Computed values

| Compound | System | Method | Br–Sn bond length [angstrom] |
|---|---|---|---|
| gaseous tin tetrabromide (SnBr4) | Br atom (bonded to Sn; one of 4 alike), molecule in isolation | r2SCAN+rVV10 | 2.45 |